Simulation summary

Experimentally, undoped CuGaO2 (phase not stated) has an optical gap of 3.6 eV (direct absorption edge, at F and L points).
Q: What does LDA+U give for the point defect F_O in 2H delafossite copper gallium oxide (6.25% F-doped)?
A: The computed widest gap in the density of states around EF is 0.884 eV and the computed energy of the lowest unoccupied state relative to the highest occupied state is 0.000 eV.